Simulation summary

Calculations on ordered BaZn0.75Hg0.25As in P1 with PBEsol yield a ΔE_f of -0.78 eV per atom.